Computed values

We ran r2SCAN+rVV10 on triclinic C24H32N2O4 (space group P-1) and found that its m* of holes at 6° from the a-axis is 3.1 m_e, its hole effective mass at 6° from the normal to the ac plane is 13 m_e and its valence-band hole effective mass at an angle of 3° to the reciprocal axis c* is 40 m_e. When trigonal Pb3MgTa2O9 (space group P-3m1) is calculated with r2SCAN meta-GGA, the hole effective mass in the ab plane is 0.55 m_e and the hole eff. mass (c direction) is 0.58 m_e.